Computed values

| formula | space group | theory | lowest optical-branch frequency at the BZ center (negative for an imaginary mode) [cm⁻¹] |
|---|---|---|---|
| RuNi2Ga3 | P4/mmm, tetragonal | DFT (PBEsol) | 87.29 |
| NaSbW2O8 | I-4, tetragonal | PET-OMAD-S (machine-learned potential) | -76.88 |